rev-vdW-DF2 run on OH-terminated amorphous SiO2 (4.1 OH nm⁻²), band of the bend of OH bonded to Si (mixed with the Si-O stretch of OH bonded to Si; umbrella of SiH3 bonded to O; the 2nd highest in wavenumber of 3 such; one mode per cell) at the reacting site after the step O-H* + SiH3(NiPr2) → O-SiH3* + HNiPr2, cell area 1.5 nm² (remark: not checked against measurements; one small patch, and a learned potential made the glass; the product may have lower forms) finished: absolute IR intensity A per cell (E-field perpendicular to the surface) = 140 km/mol
r2SCAN+rVV10 run on (0001) surface of β-Si3N4 bearing 6.0 NH2 and 6.0 NH per square nanometer, band of the scissor of NH2 bonded to Si (5 modes per cell) at the reacting site before the step Mo(CO)6 → Mo(CO)5* + CO, cell area 1.5 nm² (remark: not checked against measurements) finished: absolute IR intensity A per cell (E-field perpendicular to the surface) = 150 km/mol
DFT (PBEsol) run on otherwise H-terminated Si(110), band of the Si-H stretch of SiH bonded to three Si (3 modes per cell) at the reacting site after the step BH3(g) → BH2* + H* (at two bonded surface atoms (bare Si and bare Si)), cell area 1.3 nm² (remark: not checked against measurements; the product may have lower forms) finished: absolute IR intensity A per cell (E-field perpendicular to the surface) = 12 km/mol
r2SCAN+rVV10 run on hydroxylated monoclinic HfO2(-111), with 2.3 terminal OH and 2.3 bridging OH per nm², band of the skeletal bend at C bonded to Mo and O (mixed with the skeletal bend at Mo bonded to five C and O; the 2nd highest in wavenumber of 3 such; one mode per cell) at the reacting site after the step Mo(CO)6 → Mo(CO)5* + CO, 1.3 nm² cell (remark: not checked against measurements; the product may have lower forms) finished: absolute IR intensity A per cell (E-field perpendicular to the surface) = 7.2 km/mol
DFT (PBEsol) run on hydroxylated bixbyite In2O3(111), with 3.4 bridging OH per nm², band of the Mo-Cl stretch of Cl bonded to Mo (mixed with the skeletal bend at Mo bonded to Cl and three O; one mode per cell) at the reacting site after the step O-H* + MoO2Cl2 → O-MoO2Cl* + HCl, 1.8 nm² cell (remark: not checked against measurements; noisy force constants; the product may have lower forms) finished: absolute IR intensity A per cell (E-field perpendicular to the surface) = 58 km/mol
r2SCAN+rVV10 run on AlN(10-10), with one NH2 on each top Al and one H on each top N, band of the rock of NH2 bonded to Al (6 modes per cell), 0.9 nm² cell (remark: not checked against measurements) finished: absolute IR intensity A per cell (E-field perpendicular to the surface) = 17 km/mol
r2SCAN+rVV10 run on hydroxylated α-Al2O3(0001) with a bridging OH density of 15.3 nm⁻², band of the Mo-F stretch of F bonded to Mo (mixed with the bend of OH bonded to two Al; the higher in wavenumber of 2 such; one mode per cell) at the reacting site before the step O-H* + O-MoF5* → (O)2MoF4* + HF (earlier: MoF6 binds at O-H and loses F as HF), cell area 1.4 nm² (remark: not checked against measurements) finished: absolute IR intensity A per cell (E-field perpendicular to the surface) = 43 km/mol
DFT (PBEsol) run on OH-terminated amorphous InGaZnO4 (6.9 OH nm⁻²), band of the bend of OH bonded to Ga and In (the 2nd highest in wavenumber of 3 such; one mode per cell), cell area 1.2 nm² (remark: not checked against measurements; one small patch, and a learned potential made the glass; rough, from few k-points) finished: IR intensity per cell summed over both in-plane directions = 130 km/mol
DFT (PBEsol) run on H-covered In0.5Ga0.5P(001)-2×2, band of the P-H stretch of PH bonded to Ga, In and P (one mode per cell) at the reacting site before the step PH3(g) + H* → PH2* + H2(g) (at a surface P atom; with one H on each dimer), 1.3 nm² cell (remark: not checked against measurements) finished: absolute IR intensity A per cell (E-field perpendicular to the surface) = 1.7 km/mol
rev-vdW-DF2 run on bare Ru(0001) surface, band of the Ru-C stretch of CH bonded to two C and Ru (mixed with the skeletal bend at CH bonded to two C and Ru; the higher in wavenumber of 2 such; one mode per cell) at the reacting site after the step aniline → NHPh* + H* (aniline dissociates at a bond to H), cell area 1.0 nm² (remark: not checked against measurements; the product may have lower forms) finished: absolute IR intensity A per cell (E-field perpendicular to the surface) = 0.0 km/mol